Computed values

Task: estimate the r²SCAN result for niobium tungsten molybdenum selenide (Nb2WMoSe8) (P3m1).
Answer: density of electronic states g(E) within roughly 0.4 eV on either side of the Fermi level 0.378 states/eV per atom